When Ga2Nd (P6/mmm, #191) is calculated with r2SCAN, the average QTAIM atomic volume of Nd is 21.8 Å³ and the average QTAIM atomic volume of Ga is 22.8 Å³.
When Nb4SiSe8 (R3m, #160) is calculated with r2SCAN, the NN Si–Se separation is 2.35 Å and the NN Nb–Se separation is 2.51 Å.
We ran r²SCAN+U on PuNpLi2F8 (I-4, #82) and found that its size of the spin moment per neptunium atom with spin-orbit interaction included is 3.37 μ_B, its size of the spin moment per plutonium atom with spin-orbit interaction included is 4.30 μ_B and its total spin magnetic moment with spin-orbit coupling is 0.96 μB per formula unit.
When CuNiZr4 (Cmmm, #65) is calculated with r2SCAN, the average volume per atom is 19 Å3/atom.
We ran r2SCAN on ZnCuRuSc (Pmmm, #47) and found that its worst-axis ρ0λ is 30.6 ×10⁻¹⁶ Ω m².
When WMo3 (Pm-3n) is calculated with r2SCAN (remark: metallic, and in good metals electrons carry most of the heat), the electronic part of the thermal conductivity at room temperature derived from the electrical resistivity via the W–F law is 38 W/m-K, the bulk-to-shear modulus ratio is 2.45, the longitudinal sound velocity vL is 5.92 km s⁻¹, the speed of sound (transverse waves) is 3.04 km s⁻¹, the mean sound speed is 3.41 km s⁻¹, the Debye characteristic temperature is 403 K and the glass limit of κ_lat is 1.1 W/m-K.
When AgSnTe3 (C2/m) is calculated with r²SCAN+rVV10, the average Ag Bader charge is 0.13 e, the average Sn Bader charge is 0.66 e and the average Te Bader charge is -0.26 e.
When Fe9ZrHf2 (R-3m, #166) is calculated with r2SCAN, the formation energy is -0.2 eV atom⁻¹.
We ran r2SCAN on Zn3Pd2Sc3 (P-62m, #189) and found that its g(EF) is 0.63 per eV per atom.
We ran r2SCAN on Ce2N2H (P-3m1, #164) and found that its NN Ce–N separation is 2.31 Å and its NN Ce–H separation is 2.73 Å.
When ZrYAs2 (R-3m, #166) is calculated with r2SCAN, the absorptive part of the interband relative permittivity at 3 eV is 10 and the absorptive part of the interband relative permittivity at 5 eV is 11.
We ran r2SCAN on Al5AgPtCa (Imm2, #44) and found that its average interband contribution to Im(ε) in the 800–2500 nm range is 30.
We ran r²SCAN shifted to the HSE06 gap on TmCaNaF6 (P3, #143) (remark: 4f levels left out) and found that its E_onset (direct absorption, α = 1/μm) is 9.98 eV, its calculated offset of the absorption onset above the band gap is 0.06 eV, its E_onset (direct absorption, α = 10/μm) is 10.53 eV, its direct optical absorption coefficient α at λ = 589 nm is 0.00 per μm and its ideal solar conversion efficiency of a 0.5 micron thick PV cell without phonon-assisted absorption is 0.0 %.
We ran HSE06 on Gd2Mn2O5S2 (I4/mmm) and found that its calculated direct gap Eg^dir is 0.29 eV.
We ran r2SCAN on Ce3CuSnS7 (P63) and found that its 11 component of the elastic stiffness tensor in Voigt notation is 107 GPa, its 12 component of the elastic stiffness tensor in Voigt notation is 33.1 GPa, its 13 component of the elastic stiffness tensor in Voigt notation is 47.8 GPa, its 33 component of the elastic stiffness tensor in Voigt notation is 50.9 GPa and its 44 component of the elastic stiffness tensor in Voigt notation is 33.0 GPa.
When Al3Cu2La3 (Cmcm, #63) is calculated with r2SCAN, the 44 component of the elastic stiffness tensor in Voigt notation is 12.5 GPa, the 55 component of the elastic stiffness tensor in Voigt notation is 41.5 GPa and the 66 component of the elastic stiffness tensor in Voigt notation is 25.2 GPa.